Simulation summary

chalcopyrite copper gallium selenide, substitutional thallium on the gallium site (Tl<sub>Ga</sub>), 1 in every 8 substituted / r2SCAN+D3(BJ)-ATM / ΔE<sub>sub</sub>: 1.32 eV
rhombohedral Ga<sub>7</sub>N<sub>3</sub>As<sub>4</sub> (space group R3), substitutional phosphorus on the nitrogen site (P<sub>N</sub>), 1 in every 6 substituted / SevenNet-0 (machine-learned potential) / ΔE<sub>sub</sub>: -0.75 eV
CsBiN (space group C2/m), P substituting for N, 1 in 8 / DFT-PBEsol / ΔE<sub>sub</sub>: 0.50 eV
rhombohedral ordered In<sub>0.2</sub>Al<sub>0.8</sub>As<sub>0.2</sub>Sb<sub>0.8</sub> (space group R3m), substitutional lead on the indium site (Pb<sub>In</sub>), 1 in every 4 substituted / SOGGA11 (remark: doubtful: it includes the strain energy of another functional's geometry) / ΔE<sub>sub</sub>: 0.92 eV
trigonal niobium digermanide (space group P3<sub>2</sub>12), substitutional vanadium on the niobium site, 1 in every 9 substituted / DFT (r2SCAN) / ΔE<sub>sub</sub>: 0.75 eV
trigonal ordered Mg<sub>0.375</sub>Zn<sub>0.625</sub>S (space group P3m1), substitutional phosphorus on the sulfur site (P<sub>S</sub>) (site 5 of 8), 1 in every 24 substituted / r2SCAN+D3(BJ) (remark: doubtful: it includes the strain energy of another functional's geometry) / ΔE<sub>sub</sub>: 3.91 eV
tetragonal Ru<sub>4</sub>Rh<sub>5</sub> (space group I4/mmm), substitutional iron on the rhodium site (Fe<sub>Rh</sub>) (next to 8 Rh and 4 Ru), 1 in every 15 substituted / DFT (r2SCAN) / ΔE<sub>sub</sub>: 0.23 eV
orthorhombic Mg<sub>2</sub>PdGa<sub>8</sub> (space group Cmmm), substitutional lead on the gallium site (Pb<sub>Ga</sub>) (site 1 of 3), 1 in every 24 substituted / DFT (r2SCAN) (remark: doubtful: it relaxed to a cell whose proportions differ from the given one's by over 8%) / ΔE<sub>sub</sub>: 0.06 eV